Calculated properties

Hf6NiAl2 (P-62m) by r2SCAN meta-GGA => shear modulus 75 GPa, Young's modulus 187 GPa
Bi2NiO6 (P42/mnm), element: O, u: Ni 7 by r2SCAN+U with 7 eV on Ni => energy of a vacancy of O in a face -0.37 eV
(0001) Y2Zn2Te surface (R-3m) by r2SCAN meta-GGA => work function 4.50 eV
(010) Ba8Sr8Ti15SnO48 surface (Imm2) by r2SCAN meta-GGA (remark: may be polar) => surface energy 1.65 J/m2
RbTiNbO5 (Pnma) by r2SCAN meta-GGA => formation energy -2.98 eV/atom
pyrochlore Bi2Sn2O7 (Fd-3m) by HSE06 hybrid DFT => magnetic moment 0.00 μB/atom
(110) K4ThO4 surface (P-42_1c) by r2SCAN+rVV10 => semilocal ionisation energy 3.09 eV, semilocal electron affinity 0.40 eV
(10-1) Cu4Mo5O17 surface (P-1) by r2SCAN meta-GGA => surface energy 0.45 J/m2
ordered Hg0.25Cd0.75Te (P-4m2) by r2SCAN+rVV10 => volume 34.6 Å³/atom
BaCoTeO6 (P312), neutral vacant O site by r2SCAN+U => change of the net moment by a vacancy 2 μB
Ni15Cu4Ga (P4/mmm), (115) surface by r2SCAN meta-GGA => adsorption energy of O by r2SCAN -0.30 eV
ZnSiAsP (Cc) by HSE06 hybrid DFT => computed least direct gap 1.83 eV, computed band gap with spin-orbit coupling 1.80 eV, density 4.07 g/cm³, energy above competing phases 4 meV/atom
Be2Si2AsP3 (C2) by HSE06 hybrid DFT => computed least direct gap 1.79 eV, computed band gap with spin-orbit coupling 1.63 eV
HgGa4As4S (R3m) by r2SCAN meta-GGA => formation energy -0.42 eV/atom
zircon-type tantalum borate by r2SCAN (on a learned potential's structures, which DFT didn't relax again where its forces were small, with any size correction from that potential's own relaxations) => migration barrier for interstitial Cu along the easiest path 0.064 eV
ThMo2Si2C (P4/mmm) by r2SCAN meta-GGA => formation energy -0.55 eV/atom